Calculated properties

| Compound | Symmetry | System | Method | Remark | Result |
|---|---|---|---|---|---|
| AgAuTa3 | Cm, #8 | - | r2SCAN+D3(BJ)-ATM | - | density of electronic states g(E) within roughly 0.4 eV on either side of the Fermi level 0.553 states/eV per atom; relative energy E_rel (reference: I4mm ordering) -1.325 meV atom⁻¹ |
| CoK2Te2 | Ibam, #72 | spin-unpolarized | TM | doubtful: the average over energy may be far from the value at the Fermi level itself, and can even change the other way | density of electronic states g(E) within roughly 0.4 eV on either side of the Fermi level 0.876 states/eV per atom |
| BaNbO6PbTi | I4/mmm, #139 | - | AM05 | - | density of electronic states g(E) within roughly 0.4 eV on either side of the Fermi level 0.233 states/eV per atom |
| Co3Hf8Ni | P4/mmm, #123 | - | DFT-LDA | - | density of electronic states g(E) within roughly 0.4 eV on either side of the Fermi level 1.146 states/eV per atom; degree of spin polarisation around EF -3.17 %; largest single-site spin moment (m_max) 0.225 μB |
| Br10Cl2Cs3Ir2Rb | Pmm2, #25 | under 8 GPa | BEEF-vdW | - | density of electronic states g(E) within roughly 0.4 eV on either side of the Fermi level 0.605 states/eV per atom |
| Co8Cu4HfNb3 | Pm-3m, #221 | - | rMS-RPBEl | - | density of electronic states g(E) within roughly 0.4 eV on either side of the Fermi level 0.591 states/eV per atom |
| AsMnRu2 | P4/mmm, #123 | uud state | rVV10 | - | density of electronic states g(E) within roughly 0.4 eV on either side of the Fermi level 0.794 states/eV per atom; degree of spin polarisation around EF 9.30 %; largest single-site spin moment (m_max) 3.203 μB |
| In3O2Y6 | I4/mmm, #139 | (001) in-plane biaxial strain of +2.4% | WC | - | density of electronic states g(E) within roughly 0.4 eV on either side of the Fermi level 0.527 states/eV per atom |
| Ge4HfNb4Ti2Zr | Amm2, #38 | under 4 GPa | vdW-DF2 | - | density of electronic states g(E) within roughly 0.4 eV on either side of the Fermi level 0.550 states/eV per atom |
| Fe3RuTi4 | P4/mmm, #123 | - | MS-PBEl | - | density of electronic states g(E) within roughly 0.4 eV on either side of the Fermi level 0.281 states/eV per atom |
| Ag3Al4Ir6Rh3 | Cm, #8 | under 2 GPa | DFT (PBEsol) | - | density of electronic states g(E) within roughly 0.4 eV on either side of the Fermi level 0.851 states/eV per atom |
| Ca2PtRhSi2 | P21/m, #11 | +1.5% (001) biaxial strain, out-of-plane dimension fixed | DFT (PBEsol) | - | density of electronic states g(E) within roughly 0.4 eV on either side of the Fermi level 0.557 states/eV per atom; E_strain 4.173 meV atom⁻¹; mean in-plane stress (negative in compression) 2.293 GPa |
| Ni9TiYZr | R3m, #160 | (0001) in-plane biaxial strain of +2% | r2SCAN+SOC | - | density of electronic states g(E) within roughly 0.4 eV on either side of the Fermi level 1.051 states/eV per atom; E_strain 10.40 meV atom⁻¹; mean in-plane stress (negative in compression) 6.070 GPa |
| Cu4Pd8Sc3Y | Immm, #71 | - | r2SCAN meta-GGA | - | density of electronic states g(E) within roughly 0.4 eV on either side of the Fermi level 0.305 states/eV per atom |
| PdRu6Sn4 | P3m1, #156 | under 9 GPa | DFT (PBEsol) | - | density of electronic states g(E) within roughly 0.4 eV on either side of the Fermi level 0.962 states/eV per atom; largest single-site spin moment (m_max) 0.021 μB |
| CuMnPt6 | I4/mmm, #139 | - | r2SCAN meta-GGA | - | density of electronic states g(E) within roughly 0.4 eV on either side of the Fermi level 0.812 states/eV per atom; largest single-site spin moment (m_max) 4.025 μB |
| Zr2TiPt4Si4 | Immm | +2.4% uniaxial strain along [010] | vdW-DF3-opt2 | - | density of electronic states g(E) within roughly 0.4 eV on either side of the Fermi level 0.417 states/eV per atom |
| Ca3Mn2O7 | I4/mmm | - | TASK | not the ground state | density of electronic states g(E) within roughly 0.4 eV on either side of the Fermi level 0.417 states/eV per atom; degree of spin polarisation around EF 56.42 %; largest single-site spin moment (m_max) 2.933 μB |
| La8Pd2Se2S3O | C2/m | at 4.5 GPa | optB88-vdW | - | density of electronic states g(E) within roughly 0.4 eV on either side of the Fermi level 0.599 states/eV per atom |
| Ni2ScY5Zn4 | C2/m, #12 | (001) in-plane biaxial strain of +1% | r2SCAN meta-GGA | - | density of electronic states g(E) within roughly 0.4 eV on either side of the Fermi level 0.643 states/eV per atom; E_strain 1.633 meV atom⁻¹; mean in-plane stress (negative in compression) 1.336 GPa |
| AlRuTi | Amm2, #38 | [001] axis strained uniaxially by -3% | r2SCAN meta-GGA | - | density of electronic states g(E) within roughly 0.4 eV on either side of the Fermi level 0.959 states/eV per atom; E_strain 8.974 meV atom⁻¹; longitudinal stress in uniaxial tension (+) or compression (−) -6.117 GPa |
| Mo15Ta | Pm-3m, #221 | (001) in-plane biaxial strain of +1% | DFT (PBEsol) | - | density of electronic states g(E) within roughly 0.4 eV on either side of the Fermi level 0.608 states/eV per atom; mean in-plane stress (negative in compression) 5.371 GPa |
| BaCoO6PbU | P4/nmm, #129 | - | TM | doubtful | density of electronic states g(E) within roughly 0.4 eV on either side of the Fermi level 0.503 states/eV per atom; degree of spin polarisation around EF -20.32 % |
| C14H10N4Te4 | P-1, #2 | under 1 GPa | rVV10 | - | density of electronic states g(E) within roughly 0.4 eV on either side of the Fermi level 0.127 states/eV per atom |